Simulation summary

MACE-MPA-0 (machine-learned potential) run on HgNaKTe2 (space group I-4m2), neutral Hg antisite on the Te site, vs. pure elements, 25 atoms/cell finished: formation energy E_f = 0.91 eV
HSE06 run on L12 TiPt3 (space group Pm-3m), Co substituting for Pt, 1 in 24 (remark: doubtful: it includes the strain energy of another functional's geometry) finished: substitution energy = 1.47 eV
r2SCAN run on Al2CuO4 spinel, neutral Cu-site vacancy, vs. pure elements, 28 atoms/cell (remark: doubtful: the run may have ended in a false, metastable or unconverged electronic or spin state) finished: formation energy E_f = 3.60 eV
HSE06 run on Ga2Ir2La (space group I4/mmm) finished: electronic density of states near the Fermi level (within about 0.4 eV) = 0.373 states/eV per atom